{"formula": "a-In–Ga–Zn–O with cation ratio In:Ga:Zn = 4:1:1", "case": "O atom (bonded to 4 In; 3.38 Å from the defect) at an O vacancy (charge +2; the missing O was bonded to 3 In and 1 Ga; nearest metals In at 2.2 Å, In at 2.4 Å, Ga at 2.6 Å, In at 2.8 Å and In at 3.8 Å)", "xc": "HSE06 on r²SCAN geometries", "remark": "such values missed their lab check; a learned potential made the glass", "electric quadrupole coupling constant C_Q of the O-17 nucleus [MHz]": -2.62}
{"formula": "isolated neutral Lu–Ir atom pair", "case": "lowest-energy state found, with respect to the isolated atoms", "xc": "scalar-relativistic CCSD(T)", "remark": "not checked against measurements; less sure, as one determinant describes the pair poorly", "interaction potential at an internuclear distance of 0.9 Å [eV]": 452.1}
{"formula": "gas-phase reaction B(NEt2)3 + H2S → B(NEt2)2(SH) + HNEt2", "xc": "ωB97M-V//PBE0-D3(BJ)", "remark": "not checked against measurements; the barrier from the reactants' complex may be much higher", "one-step enthalpic barrier at 298 K, measured from the isolated reactants [kJ mol⁻¹]": 69.2, "single-step activation free energy from separated reactants at 298 K and 1 bar [kJ mol⁻¹]": 117, "single-step activation free energy from separated reactants at 500 K and 1 bar [kJ mol⁻¹]": 148, "single-step activation free energy from separated reactants at 700 K and 1 bar [kJ mol⁻¹]": 178}
{"formula": "am-SiO2 with a surface OH concentration of 4.1 per nm²", "case": "C atom (in a molecule with no bond to the surface; bonded to H, O and C) of intact adsorbed MeCHO, at a coverage of 0.69/nm²", "xc": "r²SCAN+rVV10", "remark": "one small patch, and a learned potential made the glass; the surface is metastable, as it has a lower form; at best metastable, as a reacted form is lower", "d(C–H) [angstrom]": 1.11, "d(C–O) [angstrom]": 1.22, "d(C–C) [angstrom]": 1.48, "height above the topmost non-hydrogen atom of the adsorbate-free surface [angstrom]": -0.6}
{"formula": "reaction CH3C(O)OOH + SiH(GeH3)3 → CH3COOH + SiH(GeH3)2(OGeH3) in aqueous solution", "case": "purely implicit solvation in pure water, undissociated molecules at 1 M", "xc": "r²SCAN-D4/SMD//B3LYP-D4", "remark": "checked against only a few measurements", "ΔG at 25 °C [kJ mol⁻¹]": -391.7}
{"formula": "cubic platinum", "sg": "Fm-3m", "case": "(111) cleavage through a layer of substitutional Si on Pt sites, silicon sheet concentration 3.72/nm², equivalent to 1 in every 4 primitive planar cells, neutral supercell, split at an interlayer distance of 2.27 Å", "xc": "r2SCAN", "remark": "a lower, probably false magnetic state was set aside", "unrelaxed separation energy at an opening displacement of 0.25 Å [J m-2]": 0.373, "unrelaxed separation energy at an opening displacement of 0.45 Å [J m-2]": 0.917, "unrelaxed separation energy at an opening displacement of 0.65 Å [J m-2]": 1.470, "unrelaxed separation energy at an opening displacement of 0.9 Å [J m-2]": 2.060, "unrelaxed separation energy at an opening displacement of 1.4 Å [J m-2]": 2.836, "unrelaxed separation energy at an opening displacement of 2.2 Å [J m-2]": 3.349}
{"formula": "unsupported (001) nanosheet comprising 4 cationic layers of m-ZrO2 (P21/c)", "case": "2 O replaced by 2 F apiece on each surface per 27 Å² cell", "xc": "r²SCAN+rVV10", "remark": "not checked against measurements", "interlayer relaxation between cation layers 1 and 2 relative to the bulk (numbered from the surface, averaged over both faces) [%]": -0.1, "interlayer relaxation between cation layers 2 and 3 relative to the bulk (numbered from the surface, averaged over both faces) [%]": -1.5}
{"formula": "bare m-HfO2(-111) surface", "case": "F atom (bonded to C; one of 6 alike) of intact adsorbed octafluorocyclobutane, at a coverage of 0.76/nm²", "xc": "HSE06 ΔSCF on r²SCAN+rVV10 geometries", "remark": "its lab check passed, but had no case like this", "fluorine 1s ionisation energy referred to the adsorbate-free surface's vacuum level after calibration against a single measured line [eV]": 694.49}